DFT results

ZnIrYLa in F-43m, no. 216, Gd at the La position, sublattice concentration 1/8 / DFT-r2SCAN / near-Fermi-level density of states (DOS, window half-width ≈ 0.4 eV): 0.535 states/eV per atom / spin polarization P close to the Fermi level: -0.29 % / total magnetization of the cell: 7.207 μ_B / maximum site-projected spin moment: 7.132 μ_B
V5S8 (pentavanadium octasulfide) in C2/m, no. 12, Ga at the S position (site 2 of 3), sublattice concentration 1/16 / HSEsol / near-Fermi-level density of states (DOS, window half-width ≈ 0.4 eV): 0.021 states/eV per atom / spin polarization P close to the Fermi level: 82.20 % / total magnetization of the cell: 21 μ_B / maximum site-projected spin moment: 2.305 μ_B
Co3Rh3WTi in P-4m2, no. 115, neutral missing Co atom (next to 4 Co, 4 Rh and 4 W), 32-atom supercell / DFT-HSE06 / near-Fermi-level density of states (DOS, window half-width ≈ 0.4 eV): 0.410 states/eV per atom
Ga3Se4 in P-43m, no. 215 / TM / near-Fermi-level density of states (DOS, window half-width ≈ 0.4 eV): 0.392 states/eV per atom
CuY2Mg3 in R-3m, no. 166, Co at the Cu position, sublattice concentration 1/4 / DFT-r2SCAN / near-Fermi-level density of states (DOS, window half-width ≈ 0.4 eV): 0.851 states/eV per atom
Zn3PtLa4 in P4/mmm, no. 123 / DFT-PBEsol / near-Fermi-level density of states (DOS, window half-width ≈ 0.4 eV): 0.887 states/eV per atom
AlNiTi2 in I4/mmm, no. 139 / DFT-PBEsol (remark: doubtful: it relaxed to a cell whose proportions differ from the given one's by over 8%) / near-Fermi-level density of states (DOS, window half-width ≈ 0.4 eV): 1.068 states/eV per atom
Ba4CaTa3O12 in Im-3m, C substituting for O (next to 1 Ta), 8.33% C / HSE12s / near-Fermi-level density of states (DOS, window half-width ≈ 0.4 eV): 0.125 states/eV per atom